DFT results

Task: estimate the PET-MAD-S 1.6 (machine-learned potential) result for CdZn5S4Se2 (P3m1) (+3.38% shear strain between [11-20] and [1-100]).
Answer: lowest zone-center optical phonon frequency (negative if imaginary) 26.97 cm-1